Calculated properties

Compound, Space group, System, Method, Remark, Result
Nb8Tl, I4/mmm, -, PBEsol, -, volume 18.1 Å³ per atom
C10H24Cu2N4O8, P-1, at 2 GPa, HISS, not the ground state; doubtful, hole mass (harmonic mean over directions) 2.174 m_e
SnGeSTe, Pm, -, rev-vdW-DF2, -, energy of formation -0.30 eV per atom
CoFeNi10Pd4, No. 12, under uniaxial strain of +0.5% in the [010] direction, EAM (force field), -, "energy relative to the unstrained cell 0.137 meV/atom; uniaxial stress, positive in tension 0.714 GPa"
Ca2Ga4LaSi4Y, No. 12, -, HSE06, -, density of states within about 0.4 eV of the Fermi level 0.292 states/eV per atom
NiSc5, No. 12, P = 2 GPa, r2SCAN, -, lattice constant a 11.00 Å; lattice constant b 3.294 Å; lattice constant c 7.555 Å; density 3.707 g/cm³; mean distance to the nearest neighbour 2.773 Å; shortest distance from Sc to its first shell of neighbours 2.633 Å
CuFe4Hf, No. 216, -, PET-OMat-S (machine-learned potential), -, energy of formation -0.10 eV per atom
AlGa2Hf, No. 123, -, r2SCAN, -, elastic constant C13 82.50 GPa; elastic constant C33 189.6 GPa; elastic constant C44 52.85 GPa; Poisson's ratio (Hill average) 0.330; longitudinal speed of sound in a polycrystal 4.398 km/s; transverse speed of sound in a polycrystal 2.217 km/s